Calculated properties

## trigonal Fe₂SrBa₃O₉ (P-3m1), neutral missing O atom (v_{O}) (6-fold site), 45-atom cell
PBEsol results
remark: not the ground state
net spin magnetization integrated over the cell: 16 μ_B
largest single-site spin moment (m_max): 1.984 μ_B

## monoclinic AgAu₄(110) slab (C2/m), 3.4 Å film
r²SCAN+SOC results
remark: doubtful
electronic density of states near the Fermi level (within about 0.2 eV): 0.388 states/eV per atom